Simulation summary

Crystal & Space group & Theory & Mean atomic volume [Å3/atom] \\
\hline
AgCu3Ni2Sn2 & Amm2 & PET-MAD-S 1.6 (machine-learned potential) & 14.2 \\